With HSE06 hybrid DFT, we obtain for rhombohedral perovskite LaCuO₃ (ε_biax = +1% in the (0001) plane) a theoretical VBM–CBM gap of 0.00 eV.
Calculations on Be4CdTe5 (I-4m2) with PBEsol0 yield a theoretical minimum direct band gap of 3.135 eV and a 50th-percentile optical transition energy of 6.438 eV.
With HSE06 hybrid DFT, we obtain for AgPS (Pnma) (under 2 GPa) a length of lattice vector a of 11.91 Å, a lattice parameter b of 3.485 Å, a length of lattice vector c of 5.855 Å, a ρ_calc of 4.670 g/cm3, a nearest-neighbor distance averaged over all atoms of 2.172 Å and a smallest first-neighbour distance of phosphorus of 2.051 Å.
Calculations on CoPd₄Ni₂Cu (P4mm) with DFT (PBEsol) yield an atomic volume of 12.7 Å^3/atom.
With PET-MAD-S 1.6 (machine-learned potential), we obtain for Ti₃Ta₂NbGe₄ (Amm2) (ε_biax = -1% in the (001) plane) an energy relative to the unstrained structure of 2.782 meV per atom and an average in-plane stress (tensile positive) of -2.818 GPa.
With DFT (PBEsol), we obtain for Ba₂ZnO₃ (Immm) a me* of 0.58 m0.
Calculations on Sn₃SeTe₂ (P3̄m1) with MACE-MPA-0 (machine-learned potential) yield an atomic volume of 30.9 Å^3/atom.
With DFT (PBEsol), we obtain for Mn3Fe3PdNi (Cmme) an electronic density of states near the Fermi level (within about 0.4 eV) of 1.152 states/eV per atom, a near-EF spin polarization of 15.92 %, a highest spin magnetic moment among all atomic sites of 2.830 μ_B and a total-energy difference E − E(ordered C2/m) of -12.46 meV per atom.